DFT results

compound	space group	case	theory	Bader charge of O (one atom 1.6 Å from the defect's centre) [e]	Bader charge of O (one atom 1.7 Å from the defect's centre) [e]	Bader charge of O (one atom 1.8 Å from the defect's centre) [e]	Bader charge of O (one atom 2.1 Å from the defect's centre) [e]	Bader charge of Si (one atom 2.9 Å from the defect's centre) [e]	Bader charge of Si (one atom 3.1 Å from the defect's centre) [e]
alpha-quartz SiO2	P3221	C on Si's site next to interstitial Li, charge -1	r2SCAN	-1.56	-1.43	-1.40	-1.57	3.20	3.23